compound  space group  case  method  result
Hg3Zn3Se4Te2  P3m1  +3% biaxial strain in the (0001) plane, other dimensions held  PET-MAD-S 1.6 (machine-learned potential)  E(ε) − E(0) 15.79 meV/atom; mean in-plane normal stress in the tension-positive convention 2.829 GPa
SnVMoS6  P3m1  at 1 GPa  r2SCAN+rVV10  electronic density of states near the Fermi level (within about 0.2 eV) 0.285 states/eV per atom; spin polarization near E_F 52.61 %; largest atomic spin magnetic moment 1.282 μ_B
Y4CoRhPd  P2/m  -  r²SCAN  bulk modulus B_0 83 GPa
Lu2Pt2O7  Fd-3m  -  mTASK  calculated minimum direct band gap 2.678 eV
SrNi2O3  Cmmm  -  DFT-LDA  calculated bandgap 0.00 eV
CoTiCl6  R-3  -  r²SCAN  formation energy -1.44 eV/atom
C14H14Cl2HgN2O  P-1  at 3 GPa  PBEsol+D3(BJ)  calculated minimum direct band gap 2.162 eV
MnCoP  P-62m  -  PBEsol+DMFT  largest local d moment surviving at long times in the paramagnet 2.583 μ_B; maximum short-time (τ = 0) d-shell moment 2.993 μ_B